Calculated properties

wurtzite AlN, Ru incorporated on the Al sublattice (Ru_{Al}), q = 0, S = 1/2, approximately C1 symmetry by DD-PBE0 on HSE06 geometries => total net spin on aluminum atoms 0.07 electrons, total net spin on nitrogen atoms 0.23 electrons, total net spin on ruthenium atoms 0.69 electrons
sapphire (Al2O3), Zn–C defect pair (Zn_{Al}–C_{O}), Q = -1, S = 1, ~C1 by hybrid DFT (HSE06) => total net spin on aluminum atoms 0.14 electrons, total net spin on carbon atoms 1.41 electrons, total net spin on oxygen atoms 0.36 electrons, total net spin on zinc atoms 0.09 electrons